m-hafnium dioxide, C substituting for O complexed with La substituting for Hf, charge -2, spin 1/2, on the O site with 4 Hf at a mean 2.20 Å, about C1 symmetry, nucleus: O with 3 Hf at 2.04 to 2.17 Å, 2.85 Å from the atom with the most spin by DD-PBE0 on HSE06 geometries -> isotropic hyperfine interaction with the oxygen-17 nucleus -12.0 MHz, A_dip(¹⁷O) (A∥ = A_iso + 2A_dip) -4.72 MHz, ¹⁷O quadrupole coupling constant -0.80 MHz, spin density integrated over the atom's Voronoi cell 0.033 electrons
initially bare Au(100), after adsorbing 5.9 F per nm², reaction 1/2 F2(g) → F(surface), 1.34 nm² cell by r²SCAN+rVV10 (remark: this method missed its lab check) -> mean differential reaction energy over the range from zero to this coverage -2.12 eV, interval-averaged reaction energy (coverage from 3.0/nm² to the current coverage) -1.98 eV
perovskite CaTiO3 with 1 Ti replaced by Zn and 2 Ca by La in a supercell of 8 formula units, lowest-energy config. found, stress = 0, SG P1, pseudocubic a ≤ b ≤ c, single domain, 0 K, const. strain by DFT-LDA (remark: the same calculation in r2SCAN+rVV10 missed its lab check; the perovskite cell's tilts and polarity may come from its cation order; the cell is polar, so this may be a frozen ferroelectric's response; r2SCAN+rVV10 overestimates undoped CaTiO3's permittivity) -> ΔD/(ε_0 ΔE) along a between E = ±1 MV/cm 107, induced polarization along the a axis at 1 MV/cm for the stiffer field polarity 9.18 μC cm⁻², stored energy density ∫E dP from 0 to 1 MV/cm along a, in the stiffer sense 4.21 J/cm³, P_ind at 1 MV/cm along the more polarizable of +a and −a 9.50 μC cm⁻², dielectric energy density under 1 MV/cm applied in the more polarizable sense along a 4.42 J/cm³
(110) face of bare tantalum, ordered monolayer of the thiol C11H25NS (R-SH → RS* + ½ H2, R = 11-aminoundecyl), 3.72 × 10¹⁴ molecules/cm², 2 per cell by optB88-vdW on rev-vdW-DF2 geometries (remark: not checked against measurements) -> average reaction energy per adsorbate (uncoated surface and gas as reference, negative = favourable) -4.04 eV
amorphous indium gallium zinc oxide with an atomic ratio of In:Ga:Zn = 1:2:1, O atom (bonded to 1 In, 1 Ga and 1 Zn at 1.90 to 2.10 Å), defect-free quenched configuration #5 by LAK on r²SCAN geometries (remark: such values missed their lab check; a learned potential made the glass) -> ¹⁷O quadrupole coupling C_Q (eQV_zz/h) 4.35 MHz
the gas-phase abstraction Al(CH3CH(CH3)O)(CH3)2 + H → Al(CH3C(CH3)O)(CH3)2 + H2 by ωB97M-V//ωB97X-D3(BJ) -> enthalpy change from reactants to products at 298 K -45.5 kJ mol⁻¹, ΔG_r at 1 bar and 100 °C -53.9 kJ mol⁻¹, ΔG_r at 1 bar and 200 °C -56.4 kJ mol⁻¹, ΔG_r at 1 bar and 300 °C -59.1 kJ mol⁻¹, ΔG_r at 1 bar and 400 °C -61.8 kJ mol⁻¹
normal-density amorphous SiO2 generated by bond switching, one Xe atom by transition-state theory on rev-vdW-DF2 on r²SCAN+rVV10 geometries (remark: not checked against measurements; the glass is a bond-switching model; uncertain by an order of magnitude or more; a real film may be far more permeable) -> median log10 gas permeability over 5 cells (mol·m⁻¹·s⁻¹·Pa⁻¹, dilute limit, 25 °C) -56.7, median log10 gas permeability over 5 cells (mol·m⁻¹·s⁻¹·Pa⁻¹, dilute limit, 200 °C) -41.1, median log10 gas permeability over 5 cells (mol·m⁻¹·s⁻¹·Pa⁻¹, dilute limit, 400 °C) -33.2, median log10 gas permeability over 5 cells (mol·m⁻¹·s⁻¹·Pa⁻¹, dilute limit, 900 °C) -25.2
gas-phase oxygen transfer IrCp + N2O → IrOCp + N2 by CCSD(T)//ωB97X-D3(BJ) (remark: the same calculation in ωB97M-V missed its lab check on activation energies; strong spin-orbit coupling is left out; its basis overbinds saddles with such heavy atoms, so the barrier is probably too low) -> enthalpy barrier at 298 K with respect to the free reactants on the triplet potential energy surface -139.1 kJ mol⁻¹
trinickel silicide (Ni3Si) (space group Pm-3m, no. 221), Fe diffusing by the vacancy mechanism, substitutional on the Ni site, paired with a Ni vacancy, chemical potentials limited by the elemental phases or spontaneous vacancy formation, competing compounds neglected by PBEsol on r²SCAN geometries (remark: the same calculation in r2SCAN missed its lab check; an upper bound; diffusion in real samples may be far faster) -> E_a for diffusion, equilibrium c_v, Ni-rich 2.79 eV, E_a for diffusion, equilibrium c_v, Si-rich 2.09 eV
bare r-GeO2(110) (r = rutile), reaction Ge(hfac)* + Hhfac(g) → Ge(hfac)2* + H* (on O) at a top Ge atom (originally bonded to 5 O), simulation cell with a 1.43 nm² cross-section parallel to the surface by r²SCAN+rVV10 (remark: not checked against measurements; a state may be metastable; sensitive to the slab's thickness) -> energy of reaction for ligand uptake 0.33 eV
indium gallium oxide (amorphous, 2 In per 1 Ga), O atom (neighbours Ga at 1.84 Å (which has 4 O), In at 2.14 Å (6 O), In at 2.15 Å (5 O)), defect-free quenched configuration #3, spectral broadening 1 eV, measured ZnO peak used as the energy calibration standard by r²SCAN with a full core hole (remark: not checked against measurements; a learned potential made the glass) -> O K-edge absorption cross section at the 1st of 3 peaks 1.29 Mb, O K-edge XAS peak cross-section (peak 2 of 3) 0.94 Mb, photoabsorption cross-section σ at the 3rd of 3 O K-edge peaks 0.54 Mb
wurtzite aluminium nitride (space group P63mc, no. 186), Os substituting for Al, charge 0, spin 1/2, about Cs symmetry, nucleus: Al with 4 N at 1.88 to 1.91 Å, 3.25 Å from the atom with the most spin by r²SCAN on HSE06 geometries -> aluminum-27 nuclear quadrupole coupling eQV_zz/h 3.18 MHz, spin density integrated over the atom's Voronoi cell 0.004 electrons
an extra Co atom in amorphous TiSi2O6, mean over cells' lowest sites by DD-PBE0 on r²SCAN geometries (remark: not checked against measurements; a learned potential made the glass; charge or spin leaves the guest in some cells; this method may prefer other sites) -> E(2+/+) - E_VBM 4.59 eV
isolated Rh adatom at the A-type step (square microfacet) of Os(0001) by transition-state theory on PBEsol with r²SCAN+rVV10's prefactor (remark: the same calculation in r2SCAN+rVV10 missed its lab check on barriers) -> ledge-diffusion hop rate per path along the step bottom at 25 °C 7.8e-08 s⁻¹, ledge-diffusion hop rate per path along the step bottom at 100 °C 0.00077 s⁻¹, ledge-diffusion hop rate per path along the step bottom at 250 °C 28 s⁻¹, ledge-diffusion hop rate per path along the step bottom at 400 °C 9400 s⁻¹
zirconium disilicide (ZrSi2) (space group Cmcm, no. 63), Pt(i) migration, lattice parameters ordered b > a > c by PBEsol on r²SCAN geometries (remark: not checked against measurements) -> activation energy for migration within the (010) plane 2.54 eV, upper bound on the barrier to 3D long-range migration, E_m 5.12 eV, solution energy at the highest saddle point, relative to bulk Pt 2.09 eV
the aqueous cleavage of the Ge-O bond of Ge(OH)3-OGe(OH)3 (a cluster model of GeO2) by HF, 4 further explicit waters, etchant at 1 mol/L, associative path by ωB97M-V/C-PCM//B3LYP-D4 (remark: this method missed its lab check) -> Gibbs energy change ΔG for forming the prereaction complex from the separated reactants at 25 °C 22.9 kJ mol⁻¹, Gibbs free energy of the first transition state (Ge-F bond formation) relative to the separated reactants at 25 °C 31.4 kJ mol⁻¹, ΔG(INT) vs. separated reactants (adduct, 25 °C) 9.5 kJ mol⁻¹, ΔG_TS2 (Ge-O breaking + H transfer, T = 25 °C, relative to the free reactants) 51.0 kJ mol⁻¹, Gibbs free energy change from the separated reactants to the product complex at 25 °C 9.9 kJ mol⁻¹
indium zinc oxide (amorphous, 2 In per 1 Zn), In atom (bonded to 5 O at 2.03 to 2.22 Å), defect-free quenched configuration #3 by r²SCAN with semicore states (remark: such values missed their lab check, which had only other elements; a learned potential made the glass) -> nuclear quadrupole interaction constant C_Q(¹¹⁵In) 378 MHz
reaction Ir(CH2CHCH2)(CO)3(g) + 3/4 N2H4(g) → Ir(s) + 3/2 C2H4(g) + 3 CO(g) + H2(g) + 3/4 N2(g) by CCSD(T) with measured sublimation enthalpies -> reaction enthalpy at 298 K 0.62 eV
MoN (space group Pnma), Rh migration by the vacancy mechanism, on Mo's site, paired with a vacancy of Mo, axes b < c < a by PBEsol on r²SCAN geometries (remark: not checked against measurements; the perfect host can distort, which makes this less sure) -> vacancy–solute binding energy, positive for attraction 0.32 eV
oxidative addition reaction RhCl3 + GeH4 → RhH(GeH3)Cl3 in the gas phase by ωB97M-V//ωB97X-D3(BJ) (remark: this method missed its lab check on transition metals' reaction enthalpies; a ground state's spin is unsure; a species has a lower, rearranged form) -> enthalpy change from reactants to products at 298 K -84.2 kJ mol⁻¹, ΔG_r at 1 bar and 100 °C -32.8 kJ mol⁻¹, ΔG_r at 1 bar and 200 °C -18.9 kJ mol⁻¹, ΔG_r at 1 bar and 300 °C -5.4 kJ mol⁻¹, ΔG_r at 1 bar and 400 °C 8.0 kJ mol⁻¹
an O vacancy near the interface of HfO2/SiO2 on Si(001), 4.6 Å into the amorphous HfO2 from interface 3, the second interface of SiO2 with HfO2, at a site bonded to 3 Hf by HISS (remark: one site in one model; includes a wider rearrangement of the stack; not converged with the cell's size; a lower structure may be missing; the same calculation in HSE06 missed its lab check) -> disproportionation energy U_eff for 2 D^q → D^(q+1) + D^(q−1), q = +1 -0.94 eV
amorphous Si3N4 surface terminated with 4.3 NH2 and 4.3 NH per nm², etch step (*N)2(*NH)SiF + HF(g) + H2O(g) → (*N)2SiF2 + *NH2 + H2O(g) (HF breaking the Si-N back bond (to *NH), with H2O as the proton's relay), fourfold-coordinated Si, initially 1.61 Å from F and 1.70/1.78/1.82 Å from its N neighbors, 1.70 Å bond dissociates, 1.16 nm² simulation cell by r²SCAN+rVV10 (remark: its edge-sharing tetrahedra may be unusually reactive; one patch of a glass that a learned potential made; one site of one small amorphous model; the surface is metastable, as it has a lower form) -> zero-point energy correction to the reaction energy from separated reactants to separated products 0.11 eV
F dopant at the O site of amorphous In-Zn-O with cation ratio In:Zn = 1:1, 4-fold O site, pre-defect In–O distances 2.10/2.14/2.17/2.18 Å by HSE (remark: a learned potential made the glass; not checked against measurements; one site in one model) -> Fermi level, counted upwards from the conduction band minimum, at which the ion takes two electrons and parts into a neutral O vacancy and a distant ion (charge +1) 0.60 eV
disilicon dinitride oxide (Si2N2O) (space group Cmc21, no. 36), vanadium substituting for Si, charge -2, spin 3/2, about C1 symmetry, nucleus: N with 2 Si at 1.65 Å and 1 V at 2.05 Å, 2.05 Å from the atom with the most spin by r²SCAN on HSE06 geometries -> C_Q(¹⁴N) 1.19 MHz, spin density integrated over the atom's Voronoi cell 0.061 electrons
β-gallia, Cl substituting for O complexed with Zn substituting for Ga, charge +1, spin 1/2, on the Ga site with 4 O at a mean 1.84 Å and the O site with 3 Ga at a mean 1.91 Å, about C1 symmetry, nucleus: O with 3 Ga at 1.88 to 2.08 Å, 2.34 Å from the atom with the most spin by DD-PBE0 on HSE06 geometries -> isotropic hyperfine interaction with the oxygen-17 nucleus -61.9 MHz, A_dip(¹⁷O) (A∥ = A_iso + 2A_dip) -52.3 MHz, ¹⁷O quadrupole coupling constant -1.02 MHz, spin density integrated over the atom's Voronoi cell 0.313 electrons
clean (0001) surface of ruthenium, band of the antisymmetric C-H stretch of CH3 bonded to N (2 modes per cell) at the reacting site after the step SiMe3* → SiMe2* + Me* (earlier: SiMe3(NMe2) dissociates at its bond to NMe2), cell covering 1.0 square nanometres by GGA-PBEsol (remark: the product may have lower forms) -> mean bond distance of the stretching bonds 1.109 Å
gaseous WBr3, name: tungsten tribromide by binary-encounter-Bethe (BEB) theory on G0W0 levels//ωB97X-D3(BJ) (remark: not checked against measurements) -> Maxwellian electron-impact ionization rate coefficient at T_e = 2 eV 7.8e-16 m³/s, Maxwellian electron-impact ionization rate coefficient at T_e = 3 eV 5.7e-15 m³/s, Maxwellian electron-impact ionization rate coefficient at T_e = 5 eV 3.3e-14 m³/s, Maxwellian electron-impact ionization rate coefficient at T_e = 10 eV 1.5e-13 m³/s
gaseous H3PO3, name: phosphonic acid by binary-encounter-Bethe (BEB) theory on G0W0 levels//ωB97X-D3(BJ) (remark: not checked against measurements) -> incident electron energy at maximum ionization cross section 91 eV
amorphous indium gallium zinc oxide with an atomic ratio of In:Ga:Zn = 1:1:2, O atom (bonded to 2 Ga and 1 Zn; 2.84 Å from the defect) at interstitial H (charge +1; as a hydroxyl; nearest metals Zn at 2.5 Å, Zn at 2.5 Å, In at 2.7 Å, In at 2.7 Å and In at 2.7 Å) by LAK on r²SCAN geometries (remark: such values missed their lab check; a learned potential made the glass; includes a lasting rearrangement of the glass) -> ¹⁷O quadrupole coupling C_Q (eQV_zz/h) 4.27 MHz
an extra Pt atom in amorphous Ta40W35Si25, relaxed from the largest voids, mean over sites by PBEsol on r²SCAN geometries (remark: not checked against measurements; a learned potential made the glass; the glass settled further at some sites) -> insertion energy relative to bulk Pt -0.37 eV
hydroxylated (0001) surface of hexagonal La2O3 with 10.0 OH groups per nm², surface O atom (bonded to 3 La, and to Al of the adsorbate; 0.3 Å below the adsorbate-free surface's top heavy atom; one of 2 alike) beside the adsorbed product of the step O-H* + O-AlMe(OiPr)* → (O)2Al(OiPr)* + CH4 (earlier: AlMe2(OiPr) monomer binds at O-H and loses Me as CH4), at a coverage of 0.83/nm² by r²SCAN+rVV10 (remark: one of several forms of this termination; the surface is metastable, as it has a lower form; the product may have lower forms) -> shortest O–La bond 2.33 Å, longest O–La bond 2.95 Å, substrate–adsorbate bond distance d(O–Al) 1.75 Å
amorphous indium gallium zinc oxide with an atomic ratio of In:Ga:Zn = 3:1:1, H atom (neighbours In at 1.84 Å (which has 5 O), In at 1.97 Å (5 O), In at 2.38 Å (5 O); nearest O at 2.35 and 2.51 Å) at an O vacancy with one H 3.6 Å away (charge -1; as H on metal; the missing O was bonded to 3 In; the metals nearest to the vacant site are Ga at 1.7 Å, In at 1.7 Å, In at 2.3 Å, In at 3.1 Å and In at 3.1 Å) by r²SCAN (remark: such values missed their lab check, which had only other elements; a learned potential made the glass; it may ionize in a larger cell; metals trap two of the electrons, and in HSE06 such forms are almost never as stable as charge +1) -> C_Q(²H) 0.045 MHz, quadrupolar asymmetry parameter η_Q 0.75